PBEsol gives polar orthorhombic (Pca21) ZrO2 with Sm on 6.25% of the cation sites and compensating vacancies on 1.56% of the O sites (stress-free, one quasi-random Zr30Sm2O63 cell) (remark: not checked against measurements) a lattice constant a of 5.275 Å, a b-axis lattice constant of 5.071 Å and a c of 5.106 Å.